## rhombohedral GaAl3P2Bi2 (R3m)
LDA results
heat of formation: -0.08 eV per atom

## SrPbV2O8 (P-3)
PBEsol results
heat of formation: -2.19 eV per atom